r²SCAN run on Nb2W3Mo2 [R3m], neutral W vacancy (next to 4 Mo, 4 Nb and 6 W), 28-atom cell finished: density of electronic states g(E) within roughly 0.4 eV on either side of the Fermi level = 0.555 states/eV per atom
optB88-vdW run on orthorhombic MoVS₄ [Pmma] (remark: doubtful) finished: density of electronic states g(E) within roughly 0.4 eV on either side of the Fermi level = 0.473 states/eV per atom
optB86b-vdW run on L10 PdPt, neutral vacancy on the Pd sublattice (V_{Pd}), cell size N_atoms = 32 finished: density of electronic states g(E) within roughly 0.4 eV on either side of the Fermi level = 1.488 states/eV per atom
GGA-PBEsol run on SnGe7Si2 [Cm], neutral Sn vacancy, 40-atom cell finished: density of electronic states g(E) within roughly 0.4 eV on either side of the Fermi level = 0.186 states/eV per atom
WC run on hexagonal Sc₂GaBi₃ [P6̄m2], neutral vacancy on the Bi sublattice (V_{Bi}) (7-fold site), cell size N_atoms = 24 finished: density of electronic states g(E) within roughly 0.4 eV on either side of the Fermi level = 0.594 states/eV per atom
r²SCAN run on orthorhombic Nb₂CN [Pmm2] finished: density of electronic states g(E) within roughly 0.4 eV on either side of the Fermi level = 0.503 states/eV per atom
GGA-PBE run on monoclinic Ti₂WNiSi₄ [Pm] finished: density of electronic states g(E) within roughly 0.4 eV on either side of the Fermi level = 0.446 states/eV per atom
GGA-PBEsol run on Ga3AlN3As [P3m1], C substituting for N (site 1 of 6), 16.7% C finished: density of electronic states g(E) within roughly 0.4 eV on either side of the Fermi level = 0.128 states/eV per atom